crystal  space group  theory  remark  result
Ga3In5Ba2  P-4m2, No. 115  DFT (r2SCAN)  -  shear modulus 22.0 GPa; Young's modulus of elasticity 56.6 GPa; Poisson's coefficient ν 0.29; crystallographic density Dx 6.47 g/cc; bulk modulus B 44.3 GPa; elastic anisotropy (universal index) 0.25
Zn4LaCa  Immm, No. 71  DFT (r2SCAN)  metallic, and in good metals electrons carry most of the heat  B/G ratio 2.18; longitudinal sound velocity 3.94 km s⁻¹; shear wave velocity 2.10 km s⁻¹; Debye velocity 2.35 km s⁻¹; Debye temperature θD 248 K; minimum lattice thermal conductivity 0.57 W/mK